Relaxed structures from a DFT study of these cases:
- C on O's site with added H near the interface of amorphous HfO2 on amorphous InGa3Zn2O8
- C on O's site near the interface of amorphous HfO2 on amorphous InGa3Zn2O8

They can include metastable forms and reference structures, such as a clean host or a free molecule. Learned potentials proposed many of the starting structures, and made any amorphous part.

A periodic cell (CGa30HHf40In10O159Zn20, charge +3), relaxed in r2SCAN:
261
Lattice="11 0 0 0 11 0 0 0 25.96" pbc="T T T"
O 8.134 1.531 0.088
Ga 0.867 4.955 0.116
O 6.332 8.561 0.116
O 0.794 1.384 0.307
Ga 1.781 9.475 0.493
O 4.33 0.292 0.562
Zn 4.402 2.237 0.741
O 4.487 5.948 0.833
O 10.285 5.983 0.935
O 0.307 8.451 0.943
O 3.478 8.662 0.95
In 9.791 2.431 1.068
Zn 6.723 0.95 1.36
O 1.82 5.734 1.581
O 7.22 5.891 1.615
In 9.691 9.834 1.82
Zn 6.961 8.045 1.932
Zn 5.67 4.815 1.958
O 7.61 10.265 1.986
O 1.948 10.546 2.006
O 6.089 2.795 2.141
Ga 3.943 10.248 2.071
Ga 1.306 1.336 2.151
O 3.124 2.278 2.205
Ga 0.491 6.925 2.246
O 10.294 0.795 2.33
O 0.61 3.185 2.317
O 8.934 7.823 2.333
Zn 2.416 4.09 2.527
Ga 8.864 5.75 2.485
In 3.489 6.964 2.587
O 9.052 3.8 2.66
O 5.404 0.213 3
O 5.303 7.931 3.018
O 1.694 7.995 3.102
O 4.204 4.775 3.413
Zn 4.679 2.765 3.485
Zn 7.626 2.802 3.575
O 10.597 5.927 3.556
Ga 10.799 4.088 3.716
Ga 7.072 10.582 3.826
O 10.47 9.581 3.911
Ga 1.497 9.681 3.932
O 3.45 9.868 3.913
O 1.256 0.768 4.162
O 8.112 1.046 4.221
O 8.171 6.031 4.27
In 9.183 7.895 4.517
In 10.114 0.681 4.573
O 1.87 4.176 4.581
O 7.298 8.901 4.6
Ga 4.42 0.185 4.652
Ga 5.642 7.997 4.817
O 6.441 3.579 4.918
O 3.182 6.832 4.858
O 3.935 1.908 5.14
O 10.43 2.879 5.062
Ga 3.433 5.1 5.178
In 1.851 2.285 5.416
Ga 7.151 5.174 5.48
O 5.999 10.964 5.498
O 5.807 6.379 5.718
O 1.617 9.306 5.786
Ga 2.836 8.019 6.205
Zn 5.182 3.023 6.312
O 4.624 8.626 6.33
O 9.703 7.834 6.515
O 10.233 0.029 6.602
H 3.542 10.982 6.585
O 3.934 4.409 6.826
Zn 0.012 9.239 6.85
Ga 10.419 3.387 6.855
Ga 6.507 0.377 7.135
O 8.013 4.985 7.128
O 10.646 5.144 7.187
O 1.03 2.52 7.258
Zn 5.561 7.246 7.424
O 6.223 2.109 7.6
Ga 9.178 6.418 7.564
C 3.727 10.626 7.618
O 9.15 2.398 7.709
O 2.155 7.371 7.808
O 7.827 10.609 8.114
O 4.871 10.721 8.083
Ga 9.523 0.639 8.152
O 7.409 7.358 8.24
Zn 0.959 5.885 8.301
In 7.668 3.509 8.654
O 0.54 9.575 8.739
Ga 4.08 4.611 8.797
O 4.554 6.563 8.918
Zn 1.683 2.463 8.986
Ga 7.724 8.984 8.994
Ga 2.303 10.12 8.955
O 3.659 2.798 9.103
O 10.205 6.737 9.212
Zn 5.338 1.863 9.412
O 5.932 4.464 9.467
O 2.384 5.344 9.617
Ga 2.897 7.277 9.578
O 1.927 0.636 9.91
O 3.468 9.032 9.925
O 9.753 0.775 9.984
O 7.131 2.011 10.123
Ga 10.838 8.505 10.08
In 6.279 6.462 10.202
O 9.068 9.078 10.246
O 6.419 8.83 10.355
O 8.823 4.083 10.452
O 4.781 0.618 10.745
O 1.114 2.995 10.73
Ga 9.535 5.778 10.708
O 1.349 7.585 10.694
Ga 4.878 9.809 10.893
Zn 0.392 0.298 11.016
Ga 8.213 0.83 11.035
O 8.078 6.749 11.184
In 3.167 1.847 11.257
Ga 1.821 4.656 11.426
Zn 7.276 3.432 11.609
O 3.539 3.891 11.665
O 10.966 5.195 11.694
Ga 7.947 8.677 11.772
O 5.025 6.611 11.868
O 0.165 9.489 11.883
In 10.256 3.045 12.054
O 7.656 10.539 12.206
O 8.309 1.987 12.519
Ga 4.659 4.976 12.553
Ga 1.15 7.92 12.564
O 4.791 9.388 12.622
O 10.956 1.164 12.72
O 2.135 6.19 12.885
O 2.772 0.772 12.964
O 6.235 4.125 12.952
O 1.262 3.577 13.287
Zn 5.735 7.844 13.292
O 10.594 7.273 13.418
Zn 10.377 10.333 13.441
O 7.632 8.084 13.453
Zn 3.474 10.092 13.712
O 9.682 4.119 13.824
Hf 0.269 5.397 13.89
Hf 7.361 0.718 14.099
Hf 1.488 1.777 14.116
O 2.122 8.532 14.096
O 4.322 5.153 14.405
Zn 8.916 7.237 14.62
O 5.67 1.973 14.695
O 8.927 10.615 14.7
Hf 3.173 6.818 14.771
Hf 5.831 3.967 15.028
O 4.919 7.828 15.036
O 0.572 10.845 15.041
O 8.366 2.059 15.343
O 6.098 10.562 15.28
O 1.678 5.531 15.412
O 2.918 2.3 15.502
O 7.423 5 15.574
O 10.107 5.851 15.635
O 3.287 10.48 15.59
O 0.205 2.297 15.66
Hf 9.21 3.946 15.854
Hf 9.902 0.817 16.069
Hf 4.573 0.931 16.12
O 7.914 7.736 16.24
Hf 1.533 9.439 16.188
Hf 6.171 8.826 16.44
O 2.646 7.621 16.631
O 10.963 8.064 16.687
O 5.433 4.009 17.007
Hf 1.812 3 17.131
O 10.989 4.106 17.137
Hf 0.704 6.182 17.093
O 10.206 10.365 17.456
O 5.965 1.264 17.567
O 5.475 7.221 17.618
O 8.468 4.289 17.747
Hf 9.148 8.484 17.742
O 9.517 1.846 17.837
Hf 6.902 5.667 17.751
O 7.532 9.733 17.824
O 3.507 1.901 17.884
O 4.95 9.774 17.891
O 2.161 10.029 17.935
O 2.21 4.812 18.041
Hf 3.68 8.113 18.433
O 1.047 1.732 18.5
O 8.27 6.861 18.727
Hf 5.292 2.895 18.752
Hf 10.055 3.663 18.933
O 10.778 5.786 18.942
O 1.662 7.534 19.022
Hf 6.429 10.984 19.133
Hf 10.136 0.441 19.184
Hf 2.715 0.505 19.296
O 6.123 4.804 19.402
O 3.829 6.465 19.646
O 10.145 8.488 19.55
O 6.926 2.141 19.777
Hf 1.798 5.64 19.933
O 4.66 0.972 19.969
O 8.393 10.847 20.029
O 3.309 9.441 20.104
O 0.809 10.833 20.189
O 0.764 3.897 20.315
O 8.903 4.557 20.336
O 9.889 2.082 20.428
O 4.19 3.49 20.389
Hf 9.491 6.541 20.456
Hf 0.993 8.817 20.508
O 6.163 9.78 20.827
O 2.401 1.609 21.101
Hf 4.761 5.369 21.106
Hf 7.594 3.301 21.255
O 0.411 6.856 21.311
O 8.08 7.739 21.314
Hf 0.59 2.275 21.483
Hf 8.121 9.694 21.677
O 2.672 5.688 21.773
Hf 4.442 9.101 21.844
Hf 4.238 2.055 21.935
O 10.296 9.53 21.92
O 6.642 4.961 21.979
O 5.299 7.215 21.956
O 2.296 8.543 22.179
O 4.323 0.024 22.506
O 6.228 2.225 22.526
O 9.118 5.802 22.544
O 4.244 4.042 22.847
O 8.709 2.811 22.91
Hf 7.198 6.741 22.889
O 0.522 3.517 23.066
Hf 1.643 6.881 23.072
O 0.434 0.993 23.224
O 6.971 8.851 23.291
O 8.641 10.788 23.406
Hf 10.627 10.239 23.706
Hf 9.738 4.367 23.759
O 3.209 1.792 23.966
O 4.338 8.993 24.037
O 0.317 8.331 24.06
Hf 7.117 2.346 24.388
O 0.262 5.896 24.495
O 5.769 6.111 24.489
O 3.099 6.514 24.463
Hf 3.927 10.928 24.504
Hf 1.332 2.261 24.616
O 6.158 0.422 24.74
Hf 4.139 4.663 24.66
O 8.347 7.02 24.717
O 8.06 4.118 24.929
Hf 7.416 9.876 24.904
O 1.968 10.345 24.881
O 5.428 3.205 25.361
O 2.368 3.935 25.443
Hf 10.124 7.474 25.408
O 10.689 3.564 25.511
Hf 4.643 7.598 25.457
O 9.407 9.556 25.549
Zn 7.28 5.661 25.709

A periodic cell (CGa30HHf40In10O159Zn20, charge +2, net moment 1 μB), relaxed in r2SCAN:
261
Lattice="11 0 0 0 11 0 0 0 25.96" pbc="T T T"
O 8.158 1.497 0.077
Ga 0.879 4.942 0.129
O 6.354 8.536 0.115
O 0.832 1.38 0.3
O 4.299 0.273 0.544
Ga 1.801 9.465 0.5
Zn 4.442 2.208 0.733
O 4.504 5.924 0.823
O 10.317 5.962 0.935
O 0.328 8.438 0.933
O 3.496 8.652 0.954
In 9.81 2.424 1.074
Zn 6.794 0.97 1.418
O 1.845 5.719 1.591
O 7.245 5.871 1.629
In 9.72 9.824 1.825
Zn 6.999 8.019 1.935
O 7.632 10.234 1.949
Zn 5.681 4.821 1.995
O 1.956 10.538 2.011
O 6.106 2.784 2.124
Ga 3.958 10.25 2.075
Ga 1.331 1.335 2.155
O 3.148 2.259 2.182
Ga 0.506 6.91 2.245
O 10.335 0.786 2.317
O 0.635 3.182 2.31
O 8.985 7.795 2.318
Zn 2.447 4.063 2.528
Ga 8.898 5.713 2.496
O 9.079 3.782 2.641
In 3.495 6.947 2.606
O 5.423 0.185 2.988
O 5.33 7.867 3.006
O 1.705 7.992 3.086
O 4.201 4.746 3.421
Zn 4.703 2.721 3.468
Zn 7.673 2.805 3.583
O 10.636 5.9 3.562
Ga 10.891 4.068 3.764
Ga 7.096 10.552 3.812
O 10.482 9.584 3.901
Ga 1.508 9.677 3.924
O 3.466 9.852 3.905
O 8.149 1.021 4.124
O 1.277 0.776 4.177
O 8.209 6.021 4.273
In 9.234 7.878 4.513
O 7.337 8.856 4.538
In 10.137 0.695 4.58
O 1.874 4.083 4.608
Ga 4.457 0.127 4.694
Ga 5.7 7.935 4.797
O 6.48 3.574 4.893
O 3.153 6.794 4.864
O 4.005 1.882 5.11
O 10.367 2.883 5.069
Ga 3.417 5.067 5.194
In 1.953 2.191 5.525
Ga 7.198 5.15 5.486
O 6.074 10.944 5.467
O 5.828 6.321 5.712
O 1.606 9.265 5.754
Ga 2.884 8.04 6.197
Zn 5.219 3.019 6.291
O 4.691 8.585 6.264
O 9.709 7.85 6.52
H 3.481 10.641 6.471
O 10.232 0.037 6.604
O 3.934 4.367 6.835
Ga 10.425 3.4 6.855
Zn 0.034 9.251 6.863
O 8.034 4.984 7.143
O 10.662 5.166 7.148
Ga 6.426 0.338 7.156
O 1.033 2.556 7.284
Zn 5.576 7.233 7.407
C 3.574 10.854 7.542
O 6.293 2.132 7.552
Ga 9.192 6.426 7.565
O 9.184 2.419 7.752
O 2.156 7.378 7.779
O 7.81 10.615 8.112
O 4.818 10.936 8.055
Ga 9.498 0.644 8.153
O 7.413 7.365 8.241
Zn 0.978 5.882 8.272
In 7.644 3.492 8.651
O 0.542 9.626 8.745
Ga 4.091 4.61 8.819
O 4.548 6.577 8.905
Ga 2.309 10.247 8.891
Zn 1.696 2.431 9.012
Ga 7.717 8.996 8.991
O 3.665 2.811 9.169
O 10.213 6.739 9.206
Zn 5.274 1.693 9.298
O 5.942 4.496 9.489
Ga 2.89 7.332 9.54
O 2.383 5.371 9.61
O 3.458 9.088 9.853
O 1.926 0.663 10.011
O 9.718 0.773 9.995
O 7.069 1.996 10.098
Ga 10.851 8.535 10.07
In 6.271 6.49 10.196
O 9.069 9.072 10.242
O 6.413 8.844 10.361
O 8.799 4.087 10.468
O 1.032 3.047 10.708
Ga 9.518 5.789 10.694
O 1.358 7.62 10.696
O 4.826 0.628 10.842
Ga 4.843 9.811 10.874
Zn 0.358 0.322 11.034
Ga 8.165 0.841 11.024
O 8.069 6.76 11.19
In 3.215 1.867 11.283
Ga 1.779 4.674 11.383
Zn 7.184 3.42 11.556
O 3.487 3.918 11.691
O 10.951 5.251 11.703
Ga 7.944 8.682 11.768
O 5.017 6.625 11.865
O 0.15 9.509 11.899
In 10.207 3.07 12.029
O 7.662 10.542 12.217
O 8.252 2.006 12.51
Ga 4.627 5.002 12.551
Ga 1.141 7.948 12.568
O 4.715 9.354 12.597
O 10.915 1.196 12.741
O 6.197 4.13 12.94
O 2.124 6.234 12.904
O 2.765 0.814 12.996
O 1.241 3.608 13.288
Zn 5.718 7.862 13.286
O 10.587 7.308 13.444
Zn 10.354 10.347 13.447
O 7.613 8.098 13.453
Zn 3.459 10.123 13.712
O 9.67 4.138 13.82
Hf 0.26 5.421 13.884
Hf 7.352 0.736 14.09
Hf 1.452 1.816 14.105
O 2.1 8.563 14.12
O 4.313 5.178 14.412
Zn 8.909 7.262 14.615
O 5.659 1.99 14.69
O 8.908 10.626 14.711
Hf 3.158 6.839 14.769
Hf 5.823 3.986 15.013
O 4.908 7.849 15.038
O 0.553 10.86 15.054
O 8.357 2.073 15.342
O 6.083 10.577 15.278
O 1.668 5.546 15.414
O 2.894 2.317 15.509
O 7.413 5.014 15.57
O 10.099 5.864 15.64
O 3.287 10.495 15.6
O 0.182 2.314 15.668
Hf 9.207 3.96 15.843
Hf 9.886 0.827 16.075
Hf 4.559 0.957 16.112
O 7.906 7.753 16.238
Hf 1.526 9.453 16.18
Hf 6.159 8.839 16.436
O 2.635 7.629 16.638
O 10.956 8.078 16.694
O 5.43 4.003 17
Hf 1.8 3.007 17.135
O 10.982 4.118 17.14
Hf 0.696 6.195 17.092
O 10.186 10.374 17.465
O 5.948 1.259 17.571
O 5.467 7.22 17.61
O 8.46 4.295 17.74
Hf 6.894 5.672 17.744
Hf 9.139 8.492 17.745
O 9.503 1.851 17.847
O 7.523 9.741 17.831
O 3.497 1.912 17.89
O 4.948 9.762 17.913
O 2.154 10.038 17.936
O 2.205 4.82 18.044
Hf 3.673 8.114 18.432
O 1.035 1.735 18.504
Hf 5.287 2.898 18.75
O 8.261 6.866 18.725
Hf 10.044 3.668 18.929
O 10.772 5.793 18.943
O 1.655 7.538 19.027
Hf 6.419 10.982 19.142
Hf 10.124 0.444 19.192
Hf 2.705 0.509 19.296
O 6.109 4.813 19.394
O 10.14 8.493 19.554
O 3.825 6.475 19.655
O 6.92 2.144 19.775
Hf 1.791 5.642 19.934
O 4.652 0.97 19.971
O 8.384 10.848 20.044
O 3.295 9.444 20.108
O 0.8 10.838 20.196
O 0.754 3.9 20.313
O 8.888 4.563 20.325
O 9.874 2.09 20.433
O 4.191 3.49 20.392
Hf 9.486 6.544 20.455
Hf 0.988 8.818 20.512
O 6.16 9.781 20.847
O 2.395 1.619 21.101
Hf 4.762 5.369 21.109
Hf 7.6 3.295 21.256
O 0.408 6.857 21.313
O 8.079 7.741 21.321
Hf 0.581 2.278 21.484
Hf 8.12 9.696 21.698
O 2.668 5.681 21.772
Hf 4.432 9.094 21.843
Hf 4.235 2.053 21.937
O 10.289 9.533 21.929
O 6.646 4.957 21.975
O 5.306 7.215 21.963
O 2.294 8.537 22.184
O 4.309 0.016 22.498
O 6.231 2.217 22.52
O 9.122 5.791 22.533
O 4.249 4.042 22.849
O 8.714 2.812 22.909
Hf 7.208 6.733 22.898
O 0.514 3.52 23.062
Hf 1.645 6.871 23.077
O 0.435 0.99 23.225
O 7.014 8.836 23.33
O 8.643 10.803 23.422
Hf 10.632 10.234 23.717
Hf 9.736 4.371 23.772
O 3.21 1.786 23.957
O 0.306 8.314 24.046
O 4.354 8.984 24.036
Hf 7.126 2.321 24.383
O 0.275 5.884 24.498
O 5.782 6.101 24.488
O 3.111 6.512 24.46
Hf 3.916 10.916 24.498
Hf 1.337 2.265 24.611
O 6.149 0.416 24.73
Hf 4.152 4.657 24.669
O 8.374 6.954 24.724
O 8.064 4.09 24.941
Hf 7.426 9.893 24.938
O 1.96 10.314 24.87
O 5.441 3.188 25.344
O 2.375 3.935 25.435
Hf 10.135 7.46 25.415
O 10.698 3.552 25.51
Hf 4.657 7.591 25.465
O 9.422 9.541 25.544
Zn 7.276 5.629 25.724

A periodic cell (CGa30HHf40In10O159Zn20, charge -1), relaxed in r2SCAN:
261
Lattice="11 0 0 0 11 0 0 0 25.96" pbc="T T T"
O 6.285 8.394 0.008
Ga 0.867 4.84 0.191
O 0.629 1.327 0.358
Ga 1.824 9.364 0.561
O 4.297 10.984 0.648
O 4.524 5.74 0.722
O 0.489 8.108 0.837
O 10.288 5.84 0.931
O 3.457 8.461 0.914
Zn 4.794 1.887 0.97
In 9.752 2.438 1.083
O 7.72 9.969 1.298
Zn 7.308 0.858 1.695
O 1.845 5.526 1.656
O 7.176 5.862 1.702
Zn 7.084 7.987 1.788
In 9.813 9.81 1.81
O 1.079 10.388 1.941
Ga 1.418 1.303 2.112
O 3.164 2.036 2.11
O 6.261 2.608 2.13
Zn 5.733 4.551 2.092
Ga 4.499 9.782 2.097
O 0.594 3.053 2.339
Ga 0.544 6.796 2.256
O 9.025 7.78 2.313
O 9.364 0.861 2.457
O 8.932 3.751 2.537
Ga 8.902 5.643 2.508
In 3.492 6.744 2.505
Zn 2.631 3.825 2.695
O 5.796 0.052 2.948
O 5.231 8.083 2.869
O 1.758 7.887 3.119
O 4.247 4.866 3.349
O 10.603 5.841 3.54
O 3.368 10.227 3.487
Zn 7.626 2.845 3.629
Zn 4.119 1.067 3.676
Ga 1.537 9.684 3.745
Ga 0.12 4.079 3.846
O 10.351 9.637 3.944
O 1.193 0.811 4.05
O 8.198 6.061 4.278
Ga 6.8 10.654 4.42
In 10.118 0.796 4.513
O 1.846 4.254 4.533
In 9.129 7.94 4.482
O 7.169 8.888 4.624
Ga 5.527 7.897 4.709
O 8.049 0.999 4.888
O 3.424 6.781 4.878
O 3.744 2.304 5.029
O 10.188 2.994 5.002
O 6.679 3.554 5.093
Ga 3.455 4.926 5.155
Ga 7.246 5.195 5.542
O 1.619 9.25 5.577
O 5.919 6.433 5.698
O 5.932 0.218 5.923
In 2.015 1.403 5.936
Ga 2.761 7.954 6.096
Zn 5.136 2.9 6.152
O 4.592 8.649 6.27
O 10.739 0.322 6.532
O 9.731 7.927 6.465
Ga 7.483 1.095 6.737
Zn 0.041 9.349 6.692
Ga 10.405 3.419 6.78
O 4.105 4.513 6.854
Ga 4.717 10.377 7.021
O 1.039 2.755 7.274
O 7.916 5.187 7.282
O 10.498 5.182 7.251
C 3.099 0.294 7.392
Zn 5.623 7.206 7.403
O 6.308 2.282 7.569
O 9.072 2.317 7.564
Ga 9.099 6.626 7.612
O 2.02 7.426 7.702
O 8.299 10.755 7.795
H 3.473 1.167 7.953
Ga 9.929 0.595 8.21
Zn 0.909 5.872 8.245
O 7.382 7.624 8.232
O 5.777 10.319 8.557
In 7.666 3.59 8.668
O 0.336 9.861 8.68
Ga 4.179 4.656 8.779
Ga 7.419 9.403 8.841
Ga 2.186 10.416 8.827
O 4.519 6.652 8.886
Zn 1.679 2.631 9.018
Zn 5.52 1.383 9.134
O 3.701 2.889 9.175
O 10.165 6.903 9.204
Ga 2.805 7.406 9.449
O 5.989 4.608 9.602
O 2.33 5.487 9.598
O 3.362 9.176 9.657
O 1.909 0.788 10.042
Ga 10.684 8.701 10.005
O 9.889 1.014 10.05
O 7.159 2.029 10.082
O 8.906 9.331 10.136
In 6.301 6.637 10.181
O 8.831 4.164 10.444
O 6.389 8.815 10.5
O 1.262 7.818 10.609
O 1.033 3.19 10.737
Ga 9.528 5.877 10.667
Ga 4.808 9.842 10.676
O 4.839 0.669 10.756
Ga 8.288 0.915 11.01
Zn 0.453 0.443 11.173
In 3.332 1.992 11.166
O 8.12 6.854 11.2
Ga 1.797 4.821 11.384
Zn 7.174 3.466 11.527
O 3.485 4.025 11.698
O 10.938 5.361 11.705
Ga 7.917 8.798 11.69
O 5.057 6.683 11.871
O 0.045 9.615 11.875
In 10.233 3.145 12.003
O 7.678 10.678 12.225
O 4.504 9.38 12.419
O 8.319 2.103 12.498
Ga 4.692 5.06 12.512
Ga 1.107 8.061 12.491
O 2.083 6.349 12.822
O 2.844 0.993 12.938
O 10.97 1.308 12.862
O 6.191 4.109 12.967
Zn 5.667 8.052 13.196
O 1.27 3.758 13.331
O 10.572 7.439 13.439
O 7.567 8.25 13.393
Zn 10.337 10.402 13.48
Zn 3.433 10.25 13.634
O 9.689 4.198 13.808
Hf 0.22 5.54 13.864
Hf 7.401 0.811 14.079
Hf 1.573 1.992 14.079
O 2.091 8.639 14.062
O 4.266 5.251 14.365
Zn 8.907 7.483 14.538
O 5.725 2.026 14.707
Hf 3.153 6.935 14.694
O 8.886 10.672 14.749
Hf 5.694 4.017 15.036
O 4.899 7.943 14.981
O 0.473 10.739 15.07
O 8.473 2.139 15.33
O 6.098 10.617 15.271
O 1.638 5.684 15.357
O 3.053 2.488 15.497
O 3.266 10.606 15.533
O 7.29 5.062 15.582
O 10.047 5.958 15.62
O 0.445 2.144 15.771
Hf 9.098 4.1 15.793
Hf 9.934 0.844 16.101
Hf 4.592 0.993 16.11
O 7.933 7.881 16.164
Hf 1.554 9.456 16.151
Hf 6.148 8.865 16.419
O 2.686 7.669 16.602
O 10.976 8.11 16.718
O 5.388 3.943 17.03
O 10.942 4.106 17.034
Hf 0.665 6.205 17.07
Hf 1.826 2.986 17.15
O 10.083 10.385 17.509
O 5.941 1.207 17.609
O 5.462 7.187 17.556
O 8.421 4.275 17.714
Hf 9.118 8.493 17.746
Hf 6.83 5.629 17.796
O 9.514 1.837 17.879
O 3.484 1.865 17.889
O 4.919 9.716 17.914
O 7.469 9.693 17.906
O 2.128 10.093 17.901
O 2.167 4.827 18.007
Hf 3.67 8.081 18.43
O 1.035 1.783 18.576
O 8.222 6.843 18.683
Hf 5.268 2.84 18.798
Hf 10.044 3.65 18.886
O 10.739 5.762 18.897
O 1.645 7.516 18.99
Hf 6.399 10.939 19.214
Hf 10.066 0.426 19.251
Hf 2.665 0.495 19.319
O 6.062 4.77 19.415
O 10.124 8.434 19.547
O 3.824 6.452 19.67
O 6.912 2.097 19.787
Hf 1.773 5.624 19.916
O 4.622 0.931 19.987
O 3.25 9.421 20.092
O 8.354 10.809 20.116
O 0.763 10.79 20.188
O 0.718 3.904 20.316
O 8.847 4.528 20.259
O 4.176 3.439 20.428
Hf 9.454 6.501 20.441
O 9.839 2.09 20.459
Hf 0.958 8.77 20.513
O 6.132 9.745 20.925
O 2.359 1.605 21.132
Hf 4.737 5.32 21.173
Hf 7.614 3.251 21.276
O 0.402 6.787 21.266
O 8.044 7.686 21.311
Hf 0.55 2.29 21.516
O 2.652 5.583 21.742
Hf 8.096 9.629 21.802
Hf 4.365 9.043 21.864
O 10.261 9.46 21.93
Hf 4.206 2.009 21.999
O 6.638 4.899 21.972
O 5.288 7.177 22.004
O 2.278 8.435 22.146
O 6.225 2.137 22.492
O 9.133 5.723 22.472
O 4.226 10.961 22.516
O 8.703 2.807 22.929
O 4.244 3.974 22.899
Hf 7.23 6.676 22.943
O 0.474 3.474 23.11
Hf 1.631 6.757 23.075
O 0.427 0.93 23.22
O 7.18 8.713 23.477
O 8.665 10.764 23.475
Hf 10.66 10.148 23.735
Hf 9.661 4.376 23.857
O 3.171 1.712 24.011
O 0.334 8.202 23.965
O 4.279 8.918 24.012
Hf 7.109 2.205 24.393
O 3.103 6.364 24.401
O 0.308 5.788 24.5
O 5.792 5.97 24.454
Hf 3.925 10.856 24.555
O 6.077 0.316 24.679
Hf 1.27 2.177 24.652
O 8.461 6.616 24.734
Hf 4.144 4.487 24.787
O 1.929 10.288 24.95
O 8.021 3.953 25.029
Hf 7.496 9.954 25.138
O 5.43 3.007 25.39
Hf 10.189 7.355 25.39
Hf 4.629 7.456 25.372
O 10.672 3.496 25.508
O 2.327 3.826 25.454
O 9.599 9.419 25.481
Zn 7.198 5.499 25.803
O 8.223 1.3 25.866
